clean (111) facet of Cu, reaction HfCp(NMe2)3 → Hf(C5H5)(NMe2)2* + NMe2* (HfCp(NMe2)3 = (cyclopentadienyl)tris(dimethylamido)hafnium) at a full inhibitor layer of isopropanol (bound by iPrOH → C3H7O* + ½ H2; 3.4 per nm²), A = 1.48 nm², P = 10 Pa by transition-state theory on r2SCAN+rVV10 (remark: not checked against measurements; the inhibitors move aside, over an unknown barrier; with estimated vibrations) → log10 of the pre-exponential factor for the reaction from the adsorbed state in s⁻¹ at 250 °C 9.8, log10[k(250 °C)/s⁻¹] for the adsorbed precursor state reacting -12.8
clean (0001) facet of Ru, reaction CoCp2 → C10H9Co* + H* (by C-H scission; CoCp2 = bis(cyclopentadienyl)cobalt) at a full inhibitor layer of acetic acid (bound by AcOH → C2H3O2* + ½ H2; 7.6 per nm²), A = 1.57 nm², P = 10 Pa by transition-state theory on r2SCAN+rVV10 (remark: not checked against measurements; from a constrained structure, not a true saddle; the inhibitors move aside, over an unknown barrier; with estimated vibrations) → log10 of the pre-exponential factor for the reaction from the adsorbed state in s⁻¹ at 250 °C 11.7, log10[k(250 °C)/s⁻¹] for the adsorbed precursor state reacting -39.0
amorphous HfO2 surface with an OH density of 6.7 nm⁻², reaction O-H* + GaCl3 → O-GaCl2* + HCl at a full inhibitor layer of aniline (bound by aniline + OH* → C6H6N* + H2O; 4.2 per nm²), A = 1.19 nm², P = 10 Pa by transition-state theory on r2SCAN+rVV10 (remark: not checked against measurements; one patch of a glass that a learned potential made; with estimated vibrations) → log10 of the pre-exponential factor for the reaction from the adsorbed state in s⁻¹ at 250 °C 13.1, log10[k(250 °C)/s⁻¹] for the adsorbed precursor state reacting -2.1
(110) face of tungsten with a half monolayer of atomic oxygen adsorbed in threefold hollow positions (2×1 periodicity), reaction Hf(NMe2)4 → Hf(NMe2)3* + NMe2* (Hf(NMe2)4 = tetrakis(dimethylamido)hafnium) at a full inhibitor layer of butanethiol (bound by BuSH → C4H9S* + ½ H2; 5.3 per nm²), less one molecule per cell,, A = 1.70 nm², P = 10 Pa by transition-state theory on r2SCAN+rVV10 (remark: not checked against measurements; from a constrained structure, not a true saddle; the reference layer relaxed to a lower form; with estimated vibrations) → log10 of the pre-exponential factor for the reaction from the adsorbed state in s⁻¹ at 250 °C 8.1, log10[k(250 °C)/s⁻¹] for the adsorbed precursor state reacting -19.9
clean TiN(100), reaction GaCl3 → GaCl2* + Cl* at a full inhibitor layer of butanethiol (bound by BuSH → C4H9S* + ½ H2; 5.6 per nm²), A = 1.78 nm², P = 10 Pa by transition-state theory on r2SCAN+rVV10 (remark: not checked against measurements; from a constrained structure, not a true saddle; the inhibitors move aside, over an unknown barrier; the reference layer relaxed to a lower form; the top may be a constrained point on the way into the layer; with estimated vibrations) → log10 of the pre-exponential factor for the reaction from the adsorbed state in s⁻¹ at 250 °C 12.1, log10[k(250 °C)/s⁻¹] for the adsorbed precursor state reacting -2.3
methylated amorphous SiO2 (a model of SiOCH), with 2.8 Si-CH3 and 1.4 OH per nm², carrying the product of O-H* + CoCp(CO)2 → O-Co(CO)2* + CpH, reaction Co(CO)2* + H2 → Co(CO)(H2)* + CO (with the co-reactant's H-H bond parted), A = 1.45 nm², P = 10 Pa by transition-state theory on r2SCAN+rVV10 (remark: not checked against measurements; one patch of a glass that a learned potential made; the products lie above the transition state; the saddle covers only an earlier part of the step; the slab may have a lower form) → log10 of the pre-exponential factor for the reaction from the adsorbed state in s⁻¹ at 250 °C 12.7
bare Mo(110), reaction Mo(CO)6 → Mo(CO)5* + CO* at a full inhibitor layer of ethanethiol (bound by EtSH → C2H5S* + ½ H2; 5.9 per nm²), less one molecule per cell,, 1.54 nm² cell, gas at 10 Pa by transition-state theory on r2SCAN+rVV10 (remark: not checked against measurements; from a constrained structure, not a true saddle; the inhibitors move aside, over an unknown barrier; the top may be a constrained point on the way into the layer; with estimated vibrations) → log10 of the pre-exponential factor for the reaction from the adsorbed state in s⁻¹ at 250 °C 9.4, log10[k(250 °C)/s⁻¹] for the adsorbed precursor state reacting -3.0
β-Si3N4(0001) with 6.0 OH and 6.0 NH per nm², carrying the product of O-H* + Ru(PhEt)(Et-chd) → O-Ru(PhEt)(Et-chd·H)*, reaction Ru(PhEt)(Et-chd·H)* + H2 → RuH(PhEt)(Et-chd·H)* + H* (with that H on an atom that held the fragment), A = 1.50 nm², P = 10 Pa by transition-state theory on r2SCAN+rVV10 (remark: not checked against measurements; a lower path may exist; the slab has a lower form; with estimated vibrations) → log10 of the pre-exponential factor for the reaction from the adsorbed state in s⁻¹ at 250 °C 10.7, log10[k(250 °C)/s⁻¹] for the adsorbed precursor state reacting 2.4